First-principles data

crystal & case & functional & remark & migration barrier of the pair of substitutional Ru and a vacancy on Ir sites (along [-101]) [eV] & migration barrier of the pair of substitutional Ru and a vacancy on Ir sites (along [1-21]) [eV] \\
\hline
Ru diffusion along the Ir(111)/Ti-terminated TiN(111) coincidence interface & domain-matched at 16:13 surface unit cells, 13.9° twist, TiN carrying strains of 0.8% and 0.8% & RPBE & the same calculation in r2SCAN missed its lab check; an idealized interface; metastable, as the host can rebuild around the defect & 2.67 & 2.67 \\